Computed values

- Bi2Nb2Te3Se5 (space group Pm): PBE+D3(BJ) density 6.926 g cm⁻³, mean nearest-neighbour distance 2.675 Å, unit-cell parameter a 7.186 Å, lattice constant b 3.729 Å, c lattice constant 12.36 Å, β (conventional cell) 91.04 degrees
- In10AlGaN12 (space group I-42m): PBEsol density 6.671 g cm⁻³, mean nearest-neighbour distance 2.101 Å, unit-cell parameter a 4.886 Å, c lattice constant 29.47 Å, mean nearest-neighbour (NN) distance of aluminum for a coordination number of 4 1.942 Å, mean nearest-neighbour (NN) distance of gallium for a coordination number of 4 2.006 Å
- TaVO5 (space group P2/m): PBEsol density 4.727 g cm⁻³, mean nearest-neighbour distance 1.785 Å, unit-cell parameter a 5.419 Å, lattice constant b 3.425 Å, c lattice constant 11.81 Å, β (conventional cell) 91.73 degrees
- TaNb3As4O20 (space group Pm): PBE density 3.931 g cm⁻³, mean nearest-neighbour distance 1.759 Å, unit-cell parameter a 6.945 Å, lattice constant b 5.567 Å, c lattice constant 11.79 Å, β (conventional cell) 90.02 degrees
- YSc4AlN6 (space group C2/m): r2SCAN density 4.549 g cm⁻³, mean nearest-neighbour distance 2.211 Å, unit-cell parameter a 16.58 Å, lattice constant b 3.191 Å, c lattice constant 5.548 Å, β (conventional cell) 109.2 degrees
- Ni4FePt3 (space group I4/mmm): PBEsol density 14.60 g cm⁻³, mean nearest-neighbour distance 2.584 Å, unit-cell parameter a 5.281 Å, c lattice constant 7.146 Å, mean nearest-neighbour (NN) distance of iron for a coordination number of 12 2.603 Å, mean nearest-neighbour (NN) distance of platinum for a coordination number of 12 2.603 Å
- Rb2SnBr2Cl4 (space group I4/mmm): PBEsol density 3.608 g cm⁻³, mean nearest-neighbour distance 2.749 Å, unit-cell parameter a 7.280 Å, c lattice constant 10.27 Å, average Br nearest-neighbor distance 2.600 Å, average Cl nearest-neighbor distance 2.453 Å
- Ca4SeS3O12 (space group Pm): PBE density 3.015 g cm⁻³, mean nearest-neighbour distance 1.754 Å, unit-cell parameter a 5.144 Å, lattice constant b 8.434 Å, c lattice constant 6.696 Å, β (conventional cell) 90.40 degrees
- ordered In0.5Ga0.5ScO3 (space group Cm): PBE density 4.999 g cm⁻³, mean nearest-neighbour distance 2.013 Å, unit-cell parameter a 11.50 Å, lattice constant b 3.195 Å, c lattice constant 6.950 Å, β (conventional cell) 105.6 degrees
- Cs2PbSnI6 (space group P4/mmm): PBE density 4.378 g cm⁻³, mean nearest-neighbour distance 3.423 Å, unit-cell parameter a 6.355 Å, c lattice constant 12.71 Å, mean nearest-neighbour (NN) distance of iodine for a coordination number of 2 3.177 Å
- Cs8Mg4Sb3AsI4 (space group P1): LDA density 4.117 g cm⁻³, mean nearest-neighbour distance 3.123 Å, unit-cell parameter a 9.188 Å, lattice constant b 9.339 Å, c lattice constant 10.61 Å, mean nearest-neighbour (NN) distance of arsenic for a coordination number of 2 2.510 Å
- ordered In0.5Al0.25Ga0.25Sb (space group Pm): PBEsol density 5.329 g cm⁻³, mean nearest-neighbour distance 2.695 Å, unit-cell parameter a 7.340 Å, lattice constant b 4.459 Å, c lattice constant 7.745 Å, β (conventional cell) 90.06 degrees
- CaZnO2 (space group Cmmm): PBEsol density 3.804 g cm⁻³, mean nearest-neighbour distance 2.039 Å, unit-cell parameter a 7.869 Å, lattice constant b 8.758 Å, c lattice constant 3.483 Å, mean nearest-neighbour (NN) distance of calcium for a coordination number of 4 2.220 Å
- ZrMo2WTe8 (space group Pm): rVV10 density 7.545 g cm⁻³, mean nearest-neighbour distance 2.806 Å, unit-cell parameter a 6.616 Å, lattice constant b 3.588 Å, c lattice constant 13.82 Å, β (conventional cell) 93.64 degrees
- scandium orthoaluminate (ScAlO3) (space group R32): PBE density 3.853 g cm⁻³, mean nearest-neighbour distance 1.975 Å, unit-cell parameter a 5.108 Å, c lattice constant 13.72 Å, mean nearest-neighbour (NN) distance of scandium for a coordination number of 6 2.121 Å; vs experiment: ScAlO3 (perovskite, Pnma): density 4.28 g/cm³
- GeHfSiO6 (space group P2): PBEsol density 3.844 g cm⁻³, mean nearest-neighbour distance 1.695 Å, unit-cell parameter a 5.327 Å, lattice constant b 6.098 Å, c lattice constant 5.615 Å, β (conventional cell) 117.3 degrees
- In2HfSiO7 (space group Cm): PBEsol density 6.120 g cm⁻³, mean nearest-neighbour distance 1.832 Å, unit-cell parameter a 6.598 Å, lattice constant b 8.814 Å, c lattice constant 5.211 Å, β (conventional cell) 101.0 degrees
- ordered Ge0.375Si0.625 (space group Pm): PBE density 3.455 g cm⁻³, mean nearest-neighbour distance 2.384 Å, unit-cell parameter a 5.553 Å, lattice constant b 3.939 Å, c lattice constant 7.874 Å, β (conventional cell) 90.01 degrees
- CuAu-ordered GaAs0.5P0.5: PBE density 4.582 g cm⁻³, mean nearest-neighbour distance 2.420 Å, mean nearest-neighbour (NN) distance of phosphorus for a coordination number of 4 2.405 Å, mean nearest-neighbour (NN) distance of arsenic for a coordination number of 4 2.465 Å
- Si5C3 (space group P-43m): PBEsol density 2.926 g cm⁻³, mean nearest-neighbour distance 1.988 Å, unit-cell parameter a 4.644 Å, mean nearest-neighbour (NN) distance of carbon for a coordination number of 4 1.960 Å, mean nearest-neighbour (NN) distance of silicon for a coordination number of 4 2.049 Å
- Sn3Si5 (space group P-43m): PBEsol density 4.119 g cm⁻³, mean nearest-neighbour distance 2.468 Å, unit-cell parameter a 5.850 Å, mean nearest-neighbour (NN) distance of silicon for a coordination number of 4 2.508 Å, mean nearest-neighbour (NN) distance of tin for a coordination number of 4 2.580 Å
- ordered Sc0.25Al0.75N (space group Pm-3m): PBEsol density 4.113 g cm⁻³, mean nearest-neighbour distance 2.094 Å, unit-cell parameter a 4.188 Å, mean nearest-neighbour (NN) distance of scandium for a coordination number of 6 2.094 Å, mean nearest-neighbour (NN) distance of aluminum for a coordination number of 6 2.094 Å
- ordered Al0.75Ga0.25P0.5As0.5 (space group Fmm2): PBE density 3.392 g cm⁻³, mean nearest-neighbour distance 2.417 Å, unit-cell parameter a 7.944 Å, lattice constant b 7.946 Å, c lattice constant 11.24 Å, mean nearest-neighbour (NN) distance of aluminum for a coordination number of 4 2.431 Å
- Zn2ScInAl2O8 (space group C2/m): r2SCAN density 5.165 g cm⁻³, mean nearest-neighbour distance 1.962 Å, unit-cell parameter a 10.39 Å, lattice constant b 5.884 Å, c lattice constant 6.074 Å, β (conventional cell) 125.2 degrees